At the ωB97X-D3(BJ) level, gaseous W(CO)4(py)⁻ (doublet, anion of: tetracarbonyl(pyridine)tungsten) shows a Hirshfeld spin population on the pyridine ligand of 0.88.